DFT results

Within ωB97X-D3(BJ), the transition state of the gas-phase ligand exchange Co(acac)2 + SiCl4 → Co(acac)Cl + SiCl3OC(CH3)(CHC(CH3)(O)) (quartet path, step 1 of 2; acac: acetylacetonate) is found to have an imag. freq. (abs. value) of 99 cm-1, a Hirshfeld charge of the first reactant fragment of -0.03 e and a spin density summed over the first reactant's atoms of 2.96.
Within r²SCAN+rVV10, the surface of amorphous Al2O3, initially clean, with HBr adsorbed at an areal density of 9.9 nm⁻² (1.11 nm² surface cell) (remark: a rebuilt layer, which a real surface needn't reach; from a provisional projection; one patch of a glass that a learned potential made) is found to have an initial mean ICOHP of intact Al–O backbonds, surface Al later bonded to 1 added Br of -6.05 eV and a post-modification mean ICOHP of surviving back bonds to O at surface Al bonded to 1 added Br of -5.43 eV.
Within rev-vdW-DF2 + harmonic transition-state theory, outward diffusion of N at the Rh(100) surface (the most weakly bound atom of an adsorbed layer of 10.4 N atoms/nm² (6 per cell), with the others left on the surface, from its most stable site up to 2.15 Å deep to that on the surface) (remark: not checked against measurements; a whole plane shifted sideways, so it may depend on the slab's size; metastable, as a structure with one of the layer's atoms under the surface lies lower; a lower route may have been missed) is found to have a log₁₀(k/s⁻¹) at 200 °C of 8.9, a log₁₀(k/s⁻¹) at 300 °C of 9.6 and a log₁₀(k/s⁻¹) at 400 °C of 10.2.
Within PBEsol on HSE06 geometries, Pt substituting for Ga (Pt(Ga)) in cubic gallium(III) phosphide (charge -2, spin 1/2, about Cs symmetry, nucleus: Pt with 4 P at 2.32 to 2.33 Å, part of the defect and with the most spin) is found to have a ∫(ρ↑ − ρ↓) dV over the atom's Voronoi cell of 0.327 electrons.
Within ωB97M-V/SMD//B3LYP-D4 with no outer waters and a literature proton hydration energy, the aqueous equilibrium [Au(C2HO4)(H2O)] ⇌ [Au(C2O4)(H2O)]⁻ + H⁺ (ligand, in any protonation state: oxalate) (remark: this method missed its lab check; the method's mean absolute error on like measurements is 4.1 log units) is found to have a dissociation constant (pKa, 25 °C) of 2.4 and a standard Gibbs free energy of reaction at 25 °C of 13.9 kJ mol⁻¹.
Within r2SCAN, a Zn atom (bonded to 4 O; 3.69 Å from the defect) at an O vacancy (charge +2; the missing O was bonded to 1 Ga and 3 Zn; nearest metals Zn at 2.5 Å, Zn at 2.7 Å, Zn at 2.8 Å, Zn at 2.9 Å and Ga at 3.0 Å) in amorphous Ga-Zn-O with Ga:Zn = 1:2 (remark: such values missed their lab check; a learned potential made the glass; includes a lasting rearrangement of the glass; the sign means little, as η is near 1) is found to have a ⁶⁷Zn NMR quadrupolar coupling parameter C_Q of -24.5 MHz and a ηQ of 0.96.
Within PBEsol, the solute Ga on the (111) surface of Cu (Fm-3m) (unreconstructed, with the B step (close-packed, with a triangular microfacet), on the vicinal (332) surface with terraces 11.7 Å wide, one Ga per 7.6 Å of step, with Ga in place of a step-edge Cu atom) (remark: converged only to about 0.04 eV) is found to have a work-function shift Δφ with respect to the clean surface of 0.03 eV.
aqueous [Ir(SO4)(H2O)5]⁺ (octahedral, singlet, ligand bound by 1 sulfuryl O; ligand, in any protonation state: sulfate) was studied in ωB97M-V/SMD//B3LYP-D4 with no outer waters, where its IAO partial charge of Ir equals 1.37 e, its sum of IAO partial charges over the atoms of the SO4 ligand equals -1.44 e, its average IAO charge per water ligand equals 0.21 e and its maximum hydrogen IAO charge equals 0.454 e.
An ordered monolayer of the alkyne C12H5F17 (R-C≡CH → RCC* + ½ H2, R = 1H,1H,2H,2H-perfluorodecyl) on clean Al(111) (coverage 3.63 molecules nm⁻², 1 per surface cell) was studied in rev-vdW-DF2 (remark: this kind of calculation missed its lab check; such tilts were far too large), where its chain tilt θt away from the perpendicular to the surface equals 6 degrees.
aqueous acid attack by H3O⁺ on cluster-modeled ZrO2 (Zr(OH)3-OZr(OH)3) with hydrolytic Zr-O bond rupture (3 additional explicit water molecules, 1 M etchant, hydrolysis) was studied in r²SCAN-D4/SMD//B3LYP-D4 (remark: this method missed its lab check; the metal has fewer neighbors than in many solids, so may react far more easily than its film; the metal may hold too few waters; ωB97M-V's barriers on metals are below measured ones; forms with a further bridge, which can be much lower, were left out), where its activation free energy at 25 °C (largest rise from the reactants or any earlier minimum) equals 45.6 kJ mol⁻¹ and its decadic logarithm of the Eyring–Polanyi rate per bond in s⁻¹ at 25 °C with etchant at 1 mol dm⁻³ equals 4.8.
Pb substituting for Zn (Pb(Zn)) in zincite (zinc(II) oxide) (charge +1, spin 1/2, about C3v symmetry, nucleus: Zn with 4 O at 1.95 to 2.00 Å, 3.32 Å from the atom with the most spin, mean of 3 alike) was studied in HSE06 (remark: the isotropic part lacks core polarization), where its a_iso(⁶⁷Zn) equals -2.10 MHz and its axial component (A∥ − A_iso)/2 of the ⁶⁷Zn hyperfine tensor equals 0.23 MHz.
Within rev-vdW-DF2, the band of the antisymmetric C-H stretch of CH3 bonded to Al (2 modes per cell) at the reacting site after the step AlMe2(OiPr) → AlMe(OiPr)* + Me* on clean Mo(110) (cell area 1.1 nm²) (remark: not checked against measurements; the product may have lower forms) is found to have a surface-normal component of the infrared intensity per cell of 2.2 km/mol.
Ge_2O≡Ge dangling bond near the Ge(001)/GeO2 interface (0.9 Å into the Ge from interface 1, total charge 0, reaction: among the atoms of Ge-Cl + H2O, a step that breaks Ge-Cl and O-H and forms Ge-O, Ge-Cl, Ge-O and O-H) was studied in r²SCAN+rVV10 (remark: one path at one site in one model; may include a change elsewhere in the stack; not checked against measurements), where its energy difference between final and initial states, E_f − Ei equals -0.19 eV.
Within r2SCAN, an O atom (of a hydroxyl; neighbours Ga at 1.97 Å (which has 5 O), Ga at 2.10 Å (5 O), Ga at 2.23 Å (5 O); H at 0.964 Å; 0.96 Å from the defect) at interstitial H (charge -1; as a hydroxyl; nearest metals Ga at 2.6 Å, Ga at 2.6 Å, Ga at 2.7 Å, Ga at 2.8 Å and Ga at 3.0 Å) in amorphous In-Ga-O with In:Ga = 1:5 (remark: not checked against measurements; a learned potential made the glass; metals trap two of the electrons, and in HSE06 such forms are almost never as stable as charge +1; includes a lasting rearrangement of the glass; without the cell's charged background, about 0.2 eV higher per unit of positive charge; with the core hole its sign may differ) is found to have an initial-state contribution to the O 1s binding energy shift from the average over O atoms in the defect-free film of 0.91 eV and an initial-state chemical shift of the O 1s XPS binding energy from the same atom's defect-free value of 1.57 eV.
the vapor-phase ligand metathesis of SiH2I2 with SiH(CH3)3 giving SiH3I and SiI(CH3)3 was studied in r²SCAN-D4//ωB97X-D3(BJ) (remark: not checked against measurements), where its reaction enthalpy ΔHr (298 K) equals -22.3 kJ mol⁻¹.
Within RPBE//rev-vdW-DF2, the reaction Sc(Me-amd)Cp2(g) + 3 AlH3(N(CH3)3)(g) → Al3Sc(s) + 30/11 CpH(g) + 24/11 N(CH3)3(g) + 31/11 HCN(g) + 89/11 H2(g) (Me-amd: N,N'-dimethylacetamidinate) (remark: this method missed its lab check, putting depositions too far uphill) is found to have an electronic reaction energy ΔEr of 6.70 eV, a reaction Gibbs energy at 200 °C with all gaseous species at partial pressures of 1 bar of -2.02 eV, a reaction Gibbs energy at 300 °C with all gaseous species at partial pressures of 1 bar of -3.56 eV and a reaction Gibbs energy at 400 °C with all gaseous species at partial pressures of 1 bar of -5.11 eV.